First-principles data

HSE06 hybrid DFT gives a zinc pyrovanadate(001) slab [P-1] (O termination above O and Zn, from the bulk band edges) an electron affinity (EA) of 4.5 eV.
HSE06 hybrid DFT predicts that a Zn2Ge2AsP3(11-1) slab [C2] (ZnGeAsP termination above ZnGeP2, from the bulk band edges) has an electron affinity (EA) of 3.8 eV.